Simulation summary

We ran DFT-r2SCAN on Pd20Sb7 (R-3) and found that its imaginary part of the interband dielectric function at 0.5 eV is 102, its imaginary part of the interband dielectric function at 0.75 eV is 56, its imaginary part of the interband dielectric function at 1 eV is 40, its imaginary part of the interband dielectric function at 1.25 eV is 27, its imaginary part of the interband dielectric function at 1.5 eV is 20 and its imaginary part of the interband dielectric function at 2 eV is 16.

When Pt3Ag (P4/mmm) is calculated with DFT-r2SCAN, the formation enthalpy is 0.01 eV per atom.